Calculated properties

Calculations on the gas-phase reaction Y(OMe)3 → YH(OMe)2 + HCHO with transition-state theory on PBE0-D3(BJ) (remark: not checked against measurements; the saddle lies below the separated products) yield a common logarithm of the unimolecular rate coefficient in the high-pressure limit (s⁻¹), 200 °C of -11.9, a common logarithm of the unimolecular rate coefficient in the high-pressure limit (s⁻¹), 300 °C of -6.5 and a common logarithm of the unimolecular rate coefficient in the high-pressure limit (s⁻¹), 400 °C of -2.8.